Q: What does ωB97M-V/SMD//B3LYP-D4 give for the intermediate in the aqueous cleavage of the Zn-O bond of Zn(OH)(H2O)2-OIn(OH)2(H2O) (a cluster model of an oxide of In, Ga, Zn or Sn, such as IGZO or ITO) by HF (3 further explicit waters, etchant at 1 mol/L, a path on which the metal first binds the new group; at this point: with the bond whole and a new group other than water on the metal)?
A: The Zn–O(leaving group) Wiberg bond index is 0.15, the IAO net charge q(Zn) of the central atom is 1.57 e, the IAO atomic charge on the departing O atom is -1.03 e and the Zn-F WBO (newly formed bond) is 0.18.

Q: What does ωB97M-V/SMD//B3LYP-D4 give for the second transition state in the aqueous cleavage of the Zn-O bond of Zn(OH)(H2O)2-OZn(OH)(H2O)2 (a cluster model of an oxide of In, Ga, Zn or Sn, such as IGZO or ITO) by HF with H3O⁺ (3 further explicit waters, etchant at 1 mol/L, its parts already together, a path on which the metal first binds the new group; at this point: Zn-O breaks)?
A: The Zn–O(leaving group) Wiberg bond index is 0.04, the IAO net charge q(Zn) of the central atom is 1.56 e and the IAO atomic charge on the departing O atom is -1.11 e.

Task: estimate the ωB97M-V/SMD//B3LYP-D4 result for the first transition state in the aqueous cleavage of the Zn-O bond of Zn(OH)(H2O)2-OSn(OH)3 (a cluster model of an oxide of In, Ga, Zn or Sn, such as IGZO or ITO) by HCl (3 further explicit waters, etchant at 1 mol/L, its parts already together, a path on which the metal first binds the new group; at this point: Zn-Cl forms).
Answer: Zn–O(leaving group) Wiberg bond index 0.16, IAO net charge q(Zn) of the central atom 1.56 e, IAO atomic charge on the departing O atom -0.98 e and Wiberg bond index of the forming Zn–Cl bond 0.05

Q: What does ωB97M-V/SMD//B3LYP-D4 give for the intermediate in the aqueous cleavage of the Zn-O bond of Zn(OH)(H2O)2-OSn(OH)3 (a cluster model of an oxide of In, Ga, Zn or Sn, such as IGZO or ITO) by H2O2 (keeping its O-O bond) (3 further explicit waters, etchant at 1 mol/L, a path on which the metal first binds the new group; at this point: with the bond whole and a new group other than water on the metal)?
A: The Zn–O(leaving group) Wiberg bond index is 0.14, the IAO net charge q(Zn) of the central atom is 1.56 e and the IAO atomic charge on the departing O atom is -1.00 e.

Task: estimate the ωB97M-V/SMD//B3LYP-D4 result for the second transition state in the aqueous cleavage of the Zn-O bond of Zn(OH)(H2O)2-OZn(OH)(H2O)2 (a cluster model of an oxide of In, Ga, Zn or Sn, such as IGZO or ITO) by acetic acid (3 further explicit waters, etchant at 1 mol/L, a path on which the metal first binds the new group; at this point: Zn-O breaks).
Answer: Zn–O(leaving group) Wiberg bond index 0.04, IAO net charge q(Zn) of the central atom 1.55 e and IAO atomic charge on the departing O atom -1.09 e

Task: estimate the ωB97M-V/SMD//B3LYP-D4 result for the second intermediate in the aqueous cleavage of the Zn-O bond of Zn(OH)(H2O)2-OSn(OH)3 (a cluster model of an oxide of In, Ga, Zn or Sn, such as IGZO or ITO) by oxalic acid (3 further explicit waters, etchant at 1 mol/L, a path on which the metal first binds the new group; at this point: with the bond whole and a new group other than water on the metal).
Answer: Zn–O(leaving group) Wiberg bond index 0.13, IAO net charge q(Zn) of the central atom 1.57 e and IAO atomic charge on the departing O atom -0.95 e

Task: estimate the ωB97M-V/SMD//B3LYP-D4 result for the second transition state in the aqueous cleavage of the Zn-O bond of Zn(OH)(H2O)2-OZn(OH)(H2O)2 (a cluster model of an oxide of In, Ga, Zn or Sn, such as IGZO or ITO) by NH3 (3 further explicit waters, etchant at 1 mol/L, a path on which the metal first binds the new group; at this point: Zn-O breaks).
Answer: Zn–O(leaving group) Wiberg bond index 0.05, IAO net charge q(Zn) of the central atom 1.53 e and IAO atomic charge on the departing O atom -1.07 e

Q: What does ωB97M-V/SMD//B3LYP-D4 give for the second transition state in the aqueous cleavage of the Zn-O bond of Zn(OH)(H2O)2-OSn(OH)3 (a cluster model of an oxide of In, Ga, Zn or Sn, such as IGZO or ITO) by oxalic acid (3 further explicit waters, etchant at 1 mol/L, a path on which the metal first binds the new group; at this point: Zn-O forms) (remark: the vibrations don't confirm a saddle)?
A: The Zn–O(leaving group) Wiberg bond index is 0.15, the IAO net charge q(Zn) of the central atom is 1.57 e and the IAO atomic charge on the departing O atom is -0.97 e.

Q: What does ωB97M-V/SMD//B3LYP-D4 give for the third transition state in the aqueous cleavage of the Zn-O bond of Zn(OH)(H2O)2-OGa(OH)2(H2O) (a cluster model of an oxide of In, Ga, Zn or Sn, such as IGZO or ITO) by HF2⁻ (3 further explicit waters, etchant at 1 mol/L, a path on which the metal first binds the new group; at this point: Zn-O breaks)?
A: The Zn–O(leaving group) Wiberg bond index is 0.04, the IAO net charge q(Zn) of the central atom is 1.58 e and the IAO atomic charge on the departing O atom is -0.91 e.

Q: What does ωB97M-V/SMD//B3LYP-D4 give for the intermediate in the aqueous cleavage of the Zn-O bond of Zn(OH)(H2O)2-OZn(OH)(H2O)2 (a cluster model of an oxide of In, Ga, Zn or Sn, such as IGZO or ITO) by HF2⁻ (3 further explicit waters, etchant at 1 mol/L, a path on which the metal first binds the new group; at this point: with the bond whole and a new group other than water on the metal)?
A: The Zn–O(leaving group) Wiberg bond index is 0.17, the IAO net charge q(Zn) of the central atom is 1.55 e, the IAO atomic charge on the departing O atom is -1.18 e and the Zn-F WBO (newly formed bond) is 0.15.

Task: estimate the ωB97M-V/SMD//B3LYP-D4 result for the intermediate in the aqueous cleavage of the Zn-O bond of Zn(OH)(H2O)2-OIn(OH)2(H2O) (a cluster model of an oxide of In, Ga, Zn or Sn, such as IGZO or ITO) by F⁻ (3 further explicit waters, etchant at 1 mol/L, a path on which the metal first binds the new group; at this point: with the bond whole and a new group other than water on the metal).
Answer: Zn–O(leaving group) Wiberg bond index 0.14, IAO net charge q(Zn) of the central atom 1.57 e, IAO atomic charge on the departing O atom -1.04 e and Zn-F WBO (newly formed bond) 0.17